DFT results

With PBEsol, we obtain for polar orthorhombic (Pca21) HfO2 with Ce on 6.25% of the cation sites ((111) film at -3% biaxial strain, one quasi-random Hf30Ce2O64 cell) (remark: not checked against measurements) a unit-cell edge length a of 5.173 Å, a b-axis lattice constant of 5.000 Å and a unit-cell parameter c of 5.035 Å.